crystal & space group & case & functional & remark & γ$_{surf}$ [J/m^2] \\
\hline
FrLiZnPo$_2$ & I$\bar{4}$m2 & (100) surface plane, 6.8 Å thick & HSE06 hybrid DFT & - & 0.3 \\
Ni2InTe & Pbcm & (100) surface, 7.9 Å film & PET-OMat-S (machine-learned potential) & - & 1.1 \\
PtPd$_5$Ag$_4$ & P4/mmm & (110) surface plane, 7.9 Å thick & HSE06 hybrid DFT & doubtful: it includes the strain energy of another functional's geometry & 1.2 \\
InSnI3 & C2/m & (110) surface, 8.6 Å film & SOGGA & doubtful: it includes the strain energy of another functional's geometry & 0.1 \\